Compound; Space group; System; Functional; Isotropic ¹⁷O hyperfine coupling a [MHz]; Axial ¹⁷O hyperfine coupling b (A∥ = a + 2b) [MHz]; Quadrupole coupling eQVzz/h of ¹⁷O [MHz]; Net spin on the atom (in its Voronoi cell) [electrons]
monoclinic hafnium oxide; P2_1/c, No. 14; hafnium-site scandium neighboring hafnium-site tungsten, charge -1, spin 1, about C1 symmetry, nucleus: O with 3 Hf at 2.13 to 2.26 Å and 1 W at 2.16 Å, 2.16 Å from the atom with the most spin; DD-PBE0 on HSE06 geometries; -0.23; -2.48; -1.79; 0.055